DFT results

Formula, Space group, Case, Functional, Shortest Cu–Cu bond length at peak stress among bonds present in the unstrained crystal [Å], max. Cu-Cu interatomic distance at max. stress (zero-strain neighbor list) [Å], Shortest Zn–Zn bond length at peak stress among bonds present in the unstrained crystal [Å], max. Zn-Zn interatomic distance at max. stress (zero-strain neighbor list) [Å], Shortest Cu–Zn bond length at peak stress among bonds present in the unstrained crystal [Å], Longest Cu-Zn distance at maximum stress among pairs that are neighbours in the undeformed lattice [Å]
CuZn, Pm-3m, "under uniaxial tension along [100], all other stress components relaxed", r2SCAN meta-GGA, 2.87, 3.03, 2.87, 3.03, 2.53, 2.53